{"formula": "rhombohedral PtSn2Se6", "sg": "R-3", "xc": "r²SCAN+D3(BJ)", "directionally averaged hole effective mass (harmonic mean) [mₑ]": 0.386, "arithmetic mean of the Voigt and Reuss shear moduli [GPa]": 21.80, "Young's modulus (Voigt–Reuss–Hill average) [GPa]": 54.04, "C11 [GPa]": 127.2, "C12 [GPa]": 30.26}
{"formula": "Zn2Cl3Br", "sg": "Pmm2", "xc": "GLLB-SC", "remark": "doubtful", "directionally averaged hole effective mass (harmonic mean) [mₑ]": 1.484}